LDA predicts that K2RuO2F (P-3m1) has a DOS within ~0.2 eV of E<sub>F</sub> of 0.704 states/eV per atom, a spin polarisation of the electronic states near the Fermi level of -19.12 % and a largest single-site spin moment (m<sub>max</sub>) of 0.276 Bohr magnetons.